formula  case  functional  remark  log10 of the desorption rate constant in s⁻¹ (200 °C)  log10 of the desorption rate constant in s⁻¹ (300 °C)  log10 of the desorption rate constant in s⁻¹ (400 °C)
Cu(dmap)2 adsorbed on Al-terminated θ-CuAl2(001)  dmap: 1-dimethylamino-2-propoxide  detailed balance with unit sticking on optB88-vdW//rev-vdW-DF2  the same calculation in rev-vdW-DF2 missed its lab check on binding energies; a bond is so stretched that an adsorbate may be little more than its pieces  -32.8  -23.7  -17.3
Al(C5H7O2)Cl₂ adsorbed on Al-terminated Ni₂Al₃(101̄1)  acac: acetylacetonate  detailed balance with unit sticking on r2SCAN+rVV10//rev-vdW-DF2  the same calculation in rev-vdW-DF2 missed its lab check on binding energies  -12.8  -7.2  -3.3